Calculated properties

When Sb on In's site in ZnInGaO4 (space group R3m) (ordered model, charge +2, no free-carrier scattering, 1e20 defects/cm³) is calculated with PBEsol (partly with r2SCAN force constants) + T-matrix and Boltzmann transport (remark: the same calculation in r2SCAN missed its lab check on dopants that give free carriers; the defect's scattering is probably a little low; the real, disordered material conducts heat much less well), the mean defect scattering rate of 0.5 THz phonons is 0.016 ns⁻¹, the mean defect scattering rate of 1 THz phonons is 0.22 ns⁻¹, the mean defect scattering rate of 1.5 THz phonons is 1.0 ns⁻¹ and the mean defect scattering rate of 2 THz phonons is 3.8 ns⁻¹.